Calculations on Os2Pa (I-42d, no. 122) with r2SCAN yield an atomic volume of 18 A^3/atom.
With r2SCAN, we obtain for LiRhSb (P4/nmm) an atomic volume of 18 A^3/atom.